CoB2O4 in P1; r²SCAN+U; calculated least direct gap 3.10 eV
SrCoO2F in P-1; r²SCAN+U; calculated least direct gap 2.90 eV
CuInSn2SiN4 in Pm; r²SCAN+rVV10; density 5.11 g/cm³; energy above competing phases 151 meV/atom; cohesive energy 4.43 eV/atom; states at Fermi level 0.18 per eV per atom
Ni4N in Pm-3m, (111) surface; r²SCAN; surface energy 1.86 J/m²